Simulation summary

Zn-Mo co-doped wurtzite AlN with 6.25% Zn and 2.08% Mo on the cation sites, no applied stress, one quasirandom Al₄₄Zn₃MoN₄₈ supercell, lowest-energy route found for polarity inversion of 48 f.u., path unconstrained | r2SCAN+rVV10 | cell volume per cation at the saddle point 21.46 Å3 | ratio of lattice constants c/a at the transition state 1.614 | calculated band gap (at the transition state) 1.37 eV